Simulation summary

- reaction Ru(Me-amd)2(CO)2* → Ru(CH3NC(CH3)NCH2)(Me-amd)(CO)2* + H* on Ru(10-15) precovered with 5.9 CH3 per nm², 1.69 nm² cell, Me-amd: N,N'-dimethylacetamidinate: RPBE//rev-vdW-DF2 (remark: the layer rearranges into a higher form than its reference, and a lower one may exist; the search may have missed a lower arrangement of the layer; the reactant is unbound in this method, so this means little) forward barrier Ea,fwd, referenced to the adsorbed reactant 0.98 eV
- surface reaction IrF6_ads → IrF5_ads + F_ads on Ir(111) with 7.8 × 10¹⁴ cm⁻² of preadsorbed O, lateral cell area: 1.03 nm²: RPBE//rev-vdW-DF2 forward barrier Ea,fwd, referenced to the adsorbed reactant 1.44 eV, apparent activation energy relative to the gas-phase reactant 1.17 eV, ETS(covered) − ETS(clean), both relative to the gas phase 1.91 eV
- reaction MoH2Cp2* → MoH2(Cp)* + (Cp)* on Mo(321) precovered with 1.8 (Cp) per nm², lateral cell area: 1.67 nm²: RPBE//rev-vdW-DF2 (remark: an adsorbate's ring lies on the surface, and has nearly left its metal; an adsorbed state may be short-lived; it may split as it lands; the barrier may be far too high, as the path may not begin at the reactant's lowest pose) forward barrier Ea,fwd, referenced to the adsorbed reactant 0.36 eV
- dissociation of adsorbed Si3H8 into adsorbed SiH3SiH2SiH2 and H on CO-precovered Ni/Si-terminated NiSi(111) (8.6 CO/nm²), lateral cell area: 1.16 nm²: r²SCAN+rVV10//rev-vdW-DF2 (remark: the same calculation in rev-vdW-DF2 missed its lab check on clean surfaces' barriers; the surface itself rearranges; the layer rearranges into a higher form than its reference, and a lower one may exist; the saddle is mainly another motion than the bond's breaking) forward barrier Ea,fwd, referenced to the adsorbed reactant 1.22 eV, reverse Ea relative to isolated adsorbed products 1.66 eV, apparent activation energy relative to the gas-phase reactant 0.77 eV
- reaction SiH2Cl2* → SiH2Cl* + Cl* on Si-terminated PtSi(011) (axes b < a < c) precovered with 4.4 PF3 per nm², lateral cell area: 1.58 nm²: r²SCAN+rVV10//rev-vdW-DF2 (remark: the same calculation in rev-vdW-DF2 missed its lab check on clean surfaces' barriers; the layer has a lower arrangement that the search missed; the surface itself rearranges; the layer rearranges into a higher form than its reference, and a lower one may exist; the search may have missed a lower arrangement of the layer) forward barrier Ea,fwd, referenced to the adsorbed reactant 0.74 eV, apparent activation energy relative to the gas-phase reactant 0.46 eV, ETS(covered) − ETS(clean), both relative to the gas phase 0.44 eV
- the reaction SiCl* → Cl* + Si* on Rh(100): RPBE//rev-vdW-DF2 forward barrier Ea,fwd, referenced to the adsorbed reactant 0.99 eV
- decomposition of surface-bound Al(CH2CHCH2)(CH3)2 to surface-bound Al(CH3)2 and CH2CHCH2 on aluminum-terminated Ni2Al3(10-11): RPBE//rev-vdW-DF2 forward barrier Ea,fwd, referenced to the adsorbed reactant 0.07 eV, apparent activation energy relative to the gas-phase reactant -1.02 eV
- the reaction Al(MeCp)I* → AlI* + (MeCp)* on Al-terminated D023-ZrAl3(110): rev-vdW-DF2 (remark: this method missed its lab check) forward barrier Ea,fwd, referenced to the adsorbed reactant 0.44 eV
- reaction Ti(Cp)* → Ti* + (Cp)* on Si/Ti-terminated Ti5Si3(0001): RPBE//rev-vdW-DF2 forward barrier Ea,fwd, referenced to the adsorbed reactant 1.82 eV
- surface reaction cyclo[CH2CH2CHCHCHCHCHCH]* -> cyclo[CH2CHCHCHCHCHCHCH]* + H* on the (001) face of η2-CuAl, Al/Cu-terminated, in the b < c < a setting: rev-vdW-DF2 (remark: this method missed its lab check) forward barrier Ea,fwd, referenced to the adsorbed reactant 1.21 eV, apparent activation energy relative to the gas-phase reactant -1.46 eV
- CHCNH2(ads) → CHCNH(ads) + H(ads) on CoSi2(110) with mixed Co/Si termination: RPBE//rev-vdW-DF2 forward barrier Ea,fwd, referenced to the adsorbed reactant 1.46 eV, apparent activation energy relative to the gas-phase reactant -0.66 eV
- reaction Hf(N(CH3)2)(NH2)(Cp)* → Hf(N(CH3)2)Cp(NH)* + H* on Hf/N-terminated HfN(100): RPBE//rev-vdW-DF2 (remark: the barrier may be too low, as DFT didn't follow the whole path) forward barrier Ea,fwd, referenced to the adsorbed reactant 0.81 eV